First-principles data

titanium orthosilicate (TiSiO4) (I4_1md) (+1.5% biaxial strain in the (100) plane) was studied in GLLB-SC, where its calculated minimum direct band gap equals 3.621 eV.